{"compound": "rynersonite (calcium metatantalate)", "method": "revPBE+D3", "calculated Eg (direct) [eV]": 3.69}
{"compound": "tetragonal CdTl4I6", "space_group": "P4/mnc", "method": "rev-vdW-DF2", "calculated Eg (direct) [eV]": 1.93, "experiment": "band gap = 2.8 eV (direct)"}